AlAs(110) contacted by WC by r²SCAN with HSE06 band edges (remark: this method failed a lab check: a barrier's change between two contacts on one III–V crystal; this method failed a lab check: a barrier's change between two nitrides or other such compounds on Si or Ge) → n-type barrier height 0.81 eV, p-type barrier height 1.18 eV